Computed values

- fluorite-type PtSn₂ [Fm3̄m], (111) face, film 14.9 angstroms in thickness: MACE-MPA-0 (machine-learned potential) surface energy 0.5 J m-2
- NiAs-type CrSb, (101̄0) face, film 13.7 angstroms in thickness: DFT (PBE) (remark: doubtful: it includes the strain energy of another functional's geometry) surface energy 0.9 J m-2